Q: What does DD-PBE0 on HSE06 geometries give for Mg on Si's site next to interstitial K in alpha-quartz SiO2 [P3221] (charge 0, spin 1/2, about C1 symmetry, nucleus: O with 2 Si at 1.64 to 1.66 Å and 1 K at 2.77 Å, 5.01 Å from the atom with the most spin) (remark: HSE06, which gave the structure, may spread the hole too far)?
A: The ¹⁷O isotropic hyperfine coupling constant is -5.71 MHz, the uniaxial hyperfine constant b of the oxygen-17 nucleus (A∥ = a + 2b) is -1.30 MHz, the electric quadrupole interaction constant eQV_zz/h of O-17 is -5.72 MHz and the spin-up minus spin-down electron count in the atom's Voronoi cell is 0.006 electrons.

Task: estimate the PBEsol on HSE06 geometries result for a complex of a nitrogen-for-oxygen substitution and an yttrium-for-hafnium substitution in hafnium silicate [I4_1/amd, #141] (charge 0, spin 1, about Cs symmetry, nucleus: O with 1 Si at 1.62 Å, 1 Hf at 2.18 Å and 1 Y at 2.25 Å, 2.67 Å from the atom with the most spin).
Answer: ¹⁷O isotropic hyperfine coupling constant -3.83 MHz, uniaxial hyperfine constant b of the oxygen-17 nucleus (A∥ = a + 2b) -1.82 MHz, electric quadrupole interaction constant eQV_zz/h of O-17 -2.81 MHz and spin-up minus spin-down electron count in the atom's Voronoi cell 0.025 electrons